When neutral interstitial oxygen (O_i) in K3NiO2 (P42/mnm, no. 136) (24 atoms per supercell) is calculated with AM05, the total magnetic moment per cell is 6 μB and the largest single-site spin moment (m_max) is 1.330 μB.